## Al6Cr6Mn (space group Immm)
PBEsol results
remark: doubtful
net magnetization: 0.29 μB/atom

## Bi2Ag3Na3 (space group R-3m)
Hartree-Fock results
E_onset (α = 10 μm⁻¹): 5.466 eV
spectral reflectance at 589 nm: 20.31 %
index of refraction at 589 nm: 2.641
extinction coefficient k at 589 nm: 0.000
index of refraction at 193 nm: 4.931
extinction coefficient k at 193 nm: 2.656

## RuCu2 (space group Cmcm)
r2SCAN-L results
volume: 12.7 Å3/atom

## PtN2O2 (space group R-3m)
vdW-DF-cx results
remark: without LO-TO splitting
maximum zone-center phonon frequency (no LO-TO splitting): 2290 cm⁻¹